Formula; Case; Method; Remark; Potential energy referenced to the undisturbed surface and a distant projectile [eV]
Si(100)-2×1 fully covered by Br-Si-Si-Br dimers; one impact of a neutral 25 eV Ar atom, incident along the normal, aimed at a point 0.1 Å from the highest Si atom, on a line that passes 0.77 Å from Br 2.1 Å above the top and 0.10 Å from Si at the top, slab at 0 K, at the moment of the greatest force on the projectile; r2SCAN+rVV10 on r2SCAN geometries; "not checked against measurements; one trajectory, not a mean"; 14.43
bare W(100) surface; one impact of a neutral 15 eV He atom, incident along the normal, on a line that passes 1.86 Å from W at the top and 1.99 Å from W at the top, slab at 0 K, at the moment of the greatest force on the projectile; r2SCAN; "not checked against measurements; one trajectory, not a mean"; 14.08
bare Pt(111) surface; one impact of a neutral 14.3 eV Xe atom, polar angle of incidence 45°, impact parameters of 0.92 Å and 1.05 Å with respect to two first-layer Pt atoms, surface temperature 0 K, evaluated when the force on the projectile peaks; r2SCAN; "not checked against measurements; one trajectory, not a mean"; 6.79